Compound	Case	Functional	Remark	Result
L10 NiPd(110) surface	5.6 Å thick film	DFT (PBEsol)	-	surface energy 2.1 J m⁻²
orthorhombic dicalcium silicide	v_Ca^{0} (3-fold site), 24-atom host supercell	DFT (PBE)	doubtful: the moment doesn't fit the electron count, so bands are partly filled on this k-mesh	total spin magnetic moment of the cell 0.894 μ_B; maximum site-projected spin moment 0.057 μ_B